gaseous Ru(CO)4(py), name: tetracarbonyl(pyridine)ruthenium by ωB97X-D3(BJ) -> largest carbon–ruthenium–nitrogen bond angle 177 deg